Computed values

At the r2SCAN meta-GGA level, In3Nb2Ti4 in C2/m shows a number of electrons in occupied 3d states per Ti atom of 2.9, an occupied Ti 3d band centre relative to EF of -1.14 eV, a number of electrons in occupied 4d states per Nb atom of 4.3, an occupied Nb 4d band centre relative to EF of -1.65 eV, a number of electrons in occupied 5s states per In atom of 1.1 and an occupied In 5s band centre relative to EF of -6.12 eV.